Calculated properties

Crystal	Space group	Method	Result
GaIrS	Pmn21	DFT-r2SCAN	⟨V<sub>Bader</sub>⟩(Ga) 13.8 Å^3; ⟨V<sub>Bader</sub>⟩(Ir) 18.3 Å^3; ⟨V<sub>Bader</sub>⟩(S) 16.8 Å^3
YAgIn<sub>2</sub>	I4/mmm	DFT-r2SCAN	⟨V<sub>Bader</sub>⟩(Y) 16.6 Å^3; ⟨V<sub>Bader</sub>⟩(Ag) 22.7 Å^3; ⟨V<sub>Bader</sub>⟩(In) 26.4 Å^3
NaNpO<sub>2</sub>(OH)<sub>2</sub>	P2<sub>1</sub>2<sub>1</sub>2<sub>1</sub>	r²SCAN+U	⟨V<sub>Bader</sub>⟩(Na) 8.8 Å^3; ⟨V<sub>Bader</sub>⟩(Np) 15.4 Å^3; ⟨V<sub>Bader</sub>⟩(O) 15.4 Å^3; ⟨V<sub>Bader</sub>⟩(H) 2.1 Å^3
KIrIn<sub>3</sub>	Pm-3m	DFT-r2SCAN	⟨V<sub>Bader</sub>⟩(K) 22.1 Å^3; ⟨V<sub>Bader</sub>⟩(Ir) 27.6 Å^3; ⟨V<sub>Bader</sub>⟩(In) 30.4 Å^3
In<sub>3</sub>Sn	Immm	DFT-r2SCAN	⟨V<sub>Bader</sub>⟩(In) 26.2 Å^3; ⟨V<sub>Bader</sub>⟩(Sn) 28.4 Å^3
Ba<sub>2</sub>CaAu<sub>3</sub>Bi<sub>4</sub>	P-4m2	r²SCAN+rVV10	⟨V<sub>Bader</sub>⟩(Ba) 29.4 Å^3; ⟨V<sub>Bader</sub>⟩(Ca) 15.1 Å^3; ⟨V<sub>Bader</sub>⟩(Au) 30.2 Å^3; ⟨V<sub>Bader</sub>⟩(Bi) 34.2 Å^3
RbHTe	Amm2	r²SCAN+rVV10	⟨V<sub>Bader</sub>⟩(Rb) 30.4 Å^3; ⟨V<sub>Bader</sub>⟩(H) 8.7 Å^3; ⟨V<sub>Bader</sub>⟩(Te) 52.2 Å^3
SrMn(PO<sub>4</sub>)<sub>2</sub>	C2/m	r²SCAN+U	⟨V<sub>Bader</sub>⟩(Sr) 17.5 Å^3; ⟨V<sub>Bader</sub>⟩(Mn) 6.5 Å^3; ⟨V<sub>Bader</sub>⟩(P) 2.8 Å^3; ⟨V<sub>Bader</sub>⟩(O) 14.6 Å^3
LiMgPd<sub>2</sub>In<sub>2</sub>	P-3m1	DFT-r2SCAN	⟨V<sub>Bader</sub>⟩(Li) 3.5 Å^3; ⟨V<sub>Bader</sub>⟩(Mg) 6.2 Å^3; ⟨V<sub>Bader</sub>⟩(Pd) 24.4 Å^3; ⟨V<sub>Bader</sub>⟩(In) 21.8 Å^3
Rb<sub>2</sub>KMg<sub>2</sub>Cl<sub>7</sub>	I4/mmm	r²SCAN+rVV10	⟨V<sub>Bader</sub>⟩(Rb) 27.8 Å^3; ⟨V<sub>Bader</sub>⟩(K) 21.7 Å^3; ⟨V<sub>Bader</sub>⟩(Mg) 5.4 Å^3; ⟨V<sub>Bader</sub>⟩(Cl) 32.0 Å^3
Sc<sub>3</sub>Al	Immm	DFT-r2SCAN	⟨V<sub>Bader</sub>⟩(Sc) 15.9 Å^3; ⟨V<sub>Bader</sub>⟩(Al) 34.9 Å^3
Y<sub>8</sub>Co	P-62m	DFT-r2SCAN	⟨V<sub>Bader</sub>⟩(Y) 29.8 Å^3; ⟨V<sub>Bader</sub>⟩(Co) 32.7 Å^3
Ce2TeF4	R-3m	r²SCAN+U	⟨V<sub>Bader</sub>⟩(Ce) 17.9 Å^3; ⟨V<sub>Bader</sub>⟩(Te) 39.1 Å^3; ⟨V<sub>Bader</sub>⟩(F) 12.2 Å^3
Y<sub>2</sub>GeTe	R3m	r²SCAN+rVV10	⟨V<sub>Bader</sub>⟩(Y) 17.0 Å^3; ⟨V<sub>Bader</sub>⟩(Ge) 35.5 Å^3; ⟨V<sub>Bader</sub>⟩(Te) 41.5 Å^3
Ca<sub>3</sub>Pd<sub>2</sub>Sn<sub>3</sub>	C2/m	DFT-r2SCAN	⟨V<sub>Bader</sub>⟩(Ca) 14.9 Å^3; ⟨V<sub>Bader</sub>⟩(Pd) 25.2 Å^3; ⟨V<sub>Bader</sub>⟩(Sn) 34.9 Å^3
Cu<sub>2</sub>Co<sub>3</sub>O<sub>8</sub>	P-1	r²SCAN+U	⟨V<sub>Bader</sub>⟩(Cu) 7.9 Å^3; ⟨V<sub>Bader</sub>⟩(Co) 6.9 Å^3; ⟨V<sub>Bader</sub>⟩(O) 10.1 Å^3
CeIr<sub>2</sub>Si	I4<sub>1</sub>/amd	DFT-r2SCAN	⟨V<sub>Bader</sub>⟩(Ce) 18.7 Å^3; ⟨V<sub>Bader</sub>⟩(Ir) 22.7 Å^3; ⟨V<sub>Bader</sub>⟩(Si) 9.4 Å^3
In2S3	Fddd	DFT-r2SCAN	⟨V<sub>Bader</sub>⟩(In) 15.2 Å^3; ⟨V<sub>Bader</sub>⟩(S) 28.2 Å^3
NiGe<sub>64</sub>	R-3m	DFT-r2SCAN	⟨V<sub>Bader</sub>⟩(Ni) 14.5 Å^3; ⟨V<sub>Bader</sub>⟩(Ge) 22.7 Å^3
Rb<sub>3</sub>Ba<sub>2</sub>PaS<sub>6</sub>	C2/m	r²SCAN+rVV10	⟨V<sub>Bader</sub>⟩(Rb) 29.5 Å^3; ⟨V<sub>Bader</sub>⟩(Ba) 27.7 Å^3; ⟨V<sub>Bader</sub>⟩(Pa) 19.1 Å^3; ⟨V<sub>Bader</sub>⟩(S) 36.3 Å^3
ScZr<sub>2</sub>Sn	Cmcm	DFT-r2SCAN	⟨V<sub>Bader</sub>⟩(Sc) 13.8 Å^3; ⟨V<sub>Bader</sub>⟩(Zr) 21.4 Å^3; ⟨V<sub>Bader</sub>⟩(Sn) 38.8 Å^3
WMoB<sub>2</sub>	Pmc2<sub>1</sub>	DFT-r2SCAN	⟨V<sub>Bader</sub>⟩(W) 13.0 Å^3; ⟨V<sub>Bader</sub>⟩(Mo) 12.3 Å^3; ⟨V<sub>Bader</sub>⟩(B) 8.0 Å^3
Fe<sub>9</sub>Rh<sub>7</sub>	Pm-3m	DFT-r2SCAN	⟨V<sub>Bader</sub>⟩(Fe) 10.7 Å^3; ⟨V<sub>Bader</sub>⟩(Rh) 16.5 Å^3
La<sub>5</sub>Ni<sub>2</sub>As	I4/mcm	DFT-r2SCAN	⟨V<sub>Bader</sub>⟩(La) 26.0 Å^3; ⟨V<sub>Bader</sub>⟩(Ni) 24.3 Å^3; ⟨V<sub>Bader</sub>⟩(As) 33.5 Å^3
Pd7GaAs2	I4/mmm	DFT-r2SCAN	⟨V<sub>Bader</sub>⟩(Pd) 16.6 Å^3; ⟨V<sub>Bader</sub>⟩(Ga) 12.3 Å^3; ⟨V<sub>Bader</sub>⟩(As) 14.9 Å^3
Cs2Hg2UBr6	C2/m	r²SCAN+rVV10	⟨V<sub>Bader</sub>⟩(Cs) 40.0 Å^3; ⟨V<sub>Bader</sub>⟩(Hg) 39.5 Å^3; ⟨V<sub>Bader</sub>⟩(U) 20.2 Å^3; ⟨V<sub>Bader</sub>⟩(Br) 39.2 Å^3
KAg<sub>2</sub>NpBr<sub>8</sub>	P-1	r²SCAN+U	⟨V<sub>Bader</sub>⟩(K) 23.8 Å^3; ⟨V<sub>Bader</sub>⟩(Ag) 21.2 Å^3; ⟨V<sub>Bader</sub>⟩(Np) 19.4 Å^3; ⟨V<sub>Bader</sub>⟩(Br) 38.5 Å^3
CuSBr	P-3m1	r²SCAN+rVV10	⟨V<sub>Bader</sub>⟩(Cu) 11.1 Å^3; ⟨V<sub>Bader</sub>⟩(S) 19.8 Å^3; ⟨V<sub>Bader</sub>⟩(Br) 29.1 Å^3
Mn<sub>5</sub>Al	Cmmm	DFT-r2SCAN	⟨V<sub>Bader</sub>⟩(Mn) 14.2 Å^3; ⟨V<sub>Bader</sub>⟩(Al) 11.7 Å^3
Nd<sub>4</sub>Co<sub>3</sub>O<sub>10</sub>	P2<sub>1</sub>/c	r²SCAN+U	⟨V<sub>Bader</sub>⟩(Nd) 16.1 Å^3; ⟨V<sub>Bader</sub>⟩(Co) 7.6 Å^3; ⟨V<sub>Bader</sub>⟩(O) 12.0 Å^3
PdPt<sub>2</sub>Te<sub>2</sub>	P-1	DFT-r2SCAN	⟨V<sub>Bader</sub>⟩(Pd) 16.8 Å^3; ⟨V<sub>Bader</sub>⟩(Pt) 20.4 Å^3; ⟨V<sub>Bader</sub>⟩(Te) 21.6 Å^3
NbOIBrCl	C2	r²SCAN+rVV10	⟨V<sub>Bader</sub>⟩(Nb) 11.3 Å^3; ⟨V<sub>Bader</sub>⟩(O) 14.7 Å^3; ⟨V<sub>Bader</sub>⟩(I) 45.1 Å^3; ⟨V<sub>Bader</sub>⟩(Br) 35.3 Å^3; ⟨V<sub>Bader</sub>⟩(Cl) 29.3 Å^3